{"compound": "ordered Sn0.5Si3.5GeC3", "space_group": "Pm", "method": "PBEsol", "near-Fermi-level density of states (DOS, window half-width ≈ 0.4 eV) [states/eV per atom]": 0.125}
{"compound": "CuO2Sn", "space_group": "P4mm", "system": "two-dimensional structure, 1 layer", "method": "MACE-MPA-0 (machine-learned potential)", "remark": "doubtful: it includes the strain energy of another functional's geometry", "formation enthalpy [eV/atom]": -0.96}